Sc4O4I3Br in Cm by rVV10 -> average volume per atom 22 Å^3/atom